gaseous CoCp(CO)(SMe2), name: carbonyl(cyclopentadienyl)(dimethyl sulfide)cobalt by G0W0@ωB97X-D3(BJ)//ωB97X-D3(BJ) (remark: not checked against measurements; a ground state's spin is unsure) -> binding energy of occupied level 19 (counted from the highest, with levels of like energy grouped) 17.3 eV, binding energy of occupied level 20 (counted from the highest, with levels of like energy grouped) 17.7 eV, binding energy of occupied level 21 (counted from the highest, with levels of like energy grouped) 17.9 eV, binding energy of occupied level 22 (counted from the highest, with levels of like energy grouped) 20.2 eV, binding energy of occupied level 23 (counted from the highest, with levels of like energy grouped) 22.2 eV, binding energy of occupied level 24 (counted from the highest, with levels of like energy grouped) 23.2 eV
tetragonal (P42/nmc) Hf0.5Zr0.5O2 with Al on 6.25% of the cation sites, Gd on 6.25% of the cation sites and compensating vacancies on 3.12% of the O sites, stress-free, one quasi-random Hf14Zr14Al2Gd2O62 cell by HSE06 on r2SCAN+rVV10 geometries (remark: the same calculation in r2SCAN+rVV10 missed its lab check; the tetragonal cell is distorted, and is tetragonal only on average) -> energy relative to the polar Pca21 phase -59.9 meV per formula unit